{"formula": "(101) face of α-cristobalite (SiO2) bearing 4.9 single silanols (≡Si–OH) per square nanometre", "case": "reaction O-SiH2I* + O → O-SiHI* + OH (hydrogen abstraction by a radical; following O-H* + SiH2I2 → O-SiH2I* + HI; the grafted Si is bonded to one O of the surface), 1.63 nm² surface cell", "xc": "HSE06-D3(BJ)//r2SCAN+rVV10", "remark": "not checked against measurements; a structure isn't fully relaxed", "reaction energy (from the separated reactants to the adsorbed products, before desorption) [eV]": -1.01, "desorption energy of the gaseous product [eV]": 0.34}
{"formula": "cyclo[CCH2CH2CHCHCH2CH2CH]_ad + O_ad → cyclo[CCCH2CH2CHCHCH2CH2]_ad + OH_ad on the (100) surface of Ir", "xc": "r2SCAN+rVV10//rev-vdW-DF2", "remark": "not checked against measurements", "reaction energy (each species adsorbed separately) [eV]": -0.89}
{"formula": "amorphous Si2N2O surface with 1.7 NH2/nm², 3.4 OH/nm² and 3.4 NH/nm²", "case": "etch step (*O)SiF3 + HCl(g) → *OH + SiClF3(g) (HCl breaking the last Si-O back bond; once the site has reacted with 2 HF; the site also has a dative bond to *NH2), Si site (starting bonds F 1.64, F 1.64, F 1.67, N 1.75, O 1.77 Å) whose 1.77 Å bond is broken, cell area 1.18 nm²", "xc": "r2SCAN+rVV10", "remark": "not checked against measurements; its edge-sharing tetrahedra may be unusually reactive; one patch of a glass that a learned potential made; one site of one small amorphous model; the by-product is still bonded; the reference surface relaxed to a lower form; the surface is metastable, as it has a lower form", "reaction energy (from the separated reactants to the adsorbed products, before desorption) [eV]": 0.38}
{"formula": "HN(CH3)2_ads → N(CH3)2_ads + H_ads on aluminum-terminated Ni2Al3(10-11)", "xc": "RPBE//rev-vdW-DF2", "remark": "not checked against measurements", "reaction energy (each species adsorbed separately) [eV]": -0.59}
{"formula": "otherwise H-covered Si(001)-2×1 with rebonded SB steps", "case": "reaction B2H6(g) → BH3* + BH3(g) (dissociative adsorption) at two neighbouring rebonded atoms at a step's foot (bare Si and bare Si), 4.73 nm² cell", "xc": "rev-vdW-DF2//r2SCAN+rVV10", "remark": "not checked against measurements; other bonds change too", "reaction energy (from the separated reactants to the separated products) [eV]": -0.37}
{"formula": "*MoF5 + *SiH3 → *MoF4 + *SiH3F on Si-terminated Mo5Si3(110)", "xc": "r2SCAN+rVV10//rev-vdW-DF2", "remark": "this method puts whole depositions too far uphill", "reaction energy (each species adsorbed separately) [eV]": 0.01}
{"formula": "the reaction SiI3CH3* → CH3* + SiI3* on Si/Ti-terminated C54-TiSi2(131) (axes a < b < c)", "xc": "rev-vdW-DF2", "remark": "not checked against measurements; an adsorbate has partly split", "reaction energy (each species adsorbed separately) [eV]": -0.05}
{"formula": "surface reaction CCCHCHCO_ads → CHCHCC_ads + CO_ads over Rh(100)", "xc": "RPBE//rev-vdW-DF2", "remark": "not checked against measurements", "reaction energy (each species adsorbed separately) [eV]": -0.72}
{"formula": "MgAl2O4 in the amorphous state", "case": "reaction Mg-O + HF → Mg-F + H-O of one molecule with one Mg-O bond, average of 3 typical bonds", "xc": "rev-vdW-DF2 on r2SCAN+rVV10 geometries", "remark": "the same calculation in r2SCAN+rVV10 missed its lab check on reaction energies; a learned potential made the glass; the search is unsure in glasses with a metal; many such bonds gave no path", "reaction energy (from the free gas and the empty glass, negative if favourable) [eV]": -0.55}
{"formula": "the reaction Al(acac)* → Al* + acac* on Pt(111)", "case": "acac: acetylacetonate", "xc": "RPBE//rev-vdW-DF2", "remark": "this method puts whole depositions too far uphill", "reaction energy (each species adsorbed separately) [eV]": 3.01}
{"formula": "CHNH* → HCN* + H* step on a η2-CuAl(001) slab with Al/Cu termination, Miller indices referred to axes b < c < a", "xc": "rev-vdW-DF2", "remark": "not checked against measurements", "reaction energy (each species adsorbed separately) [eV]": 0.70}
{"formula": "SiH2I2(a) → SiH2I(a) + I(a) on Si-terminated NbSi2(10-12) predosed to a coverage of 6.5 Br atoms/nm²", "case": "1.53 nm² surface supercell", "xc": "r2SCAN+rVV10//rev-vdW-DF2", "remark": "not checked against measurements; the surface itself rearranges; the layer rearranges into a higher form than its reference, and a lower one may exist", "reaction energy (each species adsorbed separately) [eV]": 0.51}